First-principles data

reaction Ru(acac)3(g) + 3/2 Si2H6(g) → Ru(s) + 3 SiH3OC(CH3)(CHC(CH3)(O))(g), acac: acetylacetonate; ωB97M(2) with measured sublimation enthalpies (remark: the same calculation in ωB97M-V missed its lab check); reaction enthalpy at 298 K: -1.91 eV
reaction AlH3(N(CH3)3)(g) + 1/2 [RhCl3]2(g) → Rh(s) + AlCl3(g) + N(CH3)3(g) + 3/2 H2(g); CCSD(T) with measured sublimation enthalpies; reaction enthalpy at 298 K: -5.52 eV
overall ALD reaction Mo(C6H6)2(g) + 6 HCHO(g) → Mo(s) + 6 C2H2(g) + 6 CO(g) + 6 H2(g); ωB97M-V with measured sublimation enthalpies (remark: this method missed its lab check); reaction enthalpy at 298 K: 11.02 eV